An O atom (bonded to 1 In, 1 Ga and 1 Zn; 3.09 Å from the defect) at an O vacancy holding one H (charge +1; as H on metal; the missing O was bonded to 2 In, 1 Ga and 1 Zn; nearest metals Ga at 1.8 Å, Zn at 2.0 Å, In at 2.5 Å, In at 3.1 Å and In at 3.7 Å) in amorphous InGaZnO4 of low density (5.24 g/cm³) was studied in LAK on r2SCAN geometries (remark: such values missed their lab check; a learned potential made the glass), where its ¹⁷O C_Q equals 4.82 MHz.